1. Ru2PtNi2Al5 [P4/mmm], (110) surface, 8.5 Å film: r2SCAN+rVV10 (remark: doubtful: it includes the strain energy of another functional's geometry) surface energy 2.09 J m⁻²
2. trigonal Ga5BAs6 [#156], neutral Li in an interstitial position (Li_i), 48-atom cell, chemical potentials of the pure elements: MACE-MPA-0+D3(BJ) (machine-learned potential) defect formation enthalpy ΔHf -0.90 eV
3. trigonal Al2InNP2 (11-20) [#156], 3.7 Å slab: DFT (LDA) conduction band minimum below the vacuum level 3.82 eV
4. ZrReSi [P-62m]: DFT (r2SCAN) average DOS within approximately ±0.2 eV of the Fermi level 0.253 states/eV per atom